According to LAK on r²SCAN geometries, ZnO (space group P63mc) doped with 2.6×10²¹ cm⁻³ Pb (6.25% of the Zn sublattice) (periodic dopants in the neutral charge state, lattice vectors of the r2SCAN-relaxed undoped host, spin-orbit effects omitted) (remark: not checked against measurements) has a Pb p level centre in the conduction band, measured from the valence-band maximum of 4.82 eV, a bottom of the Pb p level in the conduction band (above the valence band edge) of 4.64 eV, a top of the Pb p level in the conduction band above the valence band edge of 5.09 eV, an occupation of the Pb p level in the conduction band of 0.0 % and a share on Pb of the Pb p level in the conduction band of 35 %.